Calculated properties

According to HSE, a Hg dopant on an Ag site in lithium silver aluminum selenide (LiAgAl2Se4) (I-42m) (1 out of 5) has a calculated widest band gap in the vicinity of the Fermi level of 2.029 eV.
According to r²SCAN, a neutral O vacancy (site 2 of 4) in tungsten ruthenium iridium oxide (WRuIr2O8) (Cmm2) (cell size N_atoms = 24) has a mean outward relaxation of the nearest neighbours around the defect of -0.144 Å and a largest host-atom relaxation distance of 0.226 Å.
At the GGA-PBEsol level, BiMnS2Cl(010) (Pnma) (3.8 Å thick) (remark: not the ground state) shows a surface energy per unit area of 0.28 J/m².
According to HSE, In3Al2P3As2 (Imm2) has an a of 4.096 Å, a length of lattice vector b of 4.106 Å, a c of 29.06 Å, a density of 4.357 g/cm³, an average nearest-neighbour interatomic distance of 2.490 Å and a smallest interatomic separation of 2.407 Å.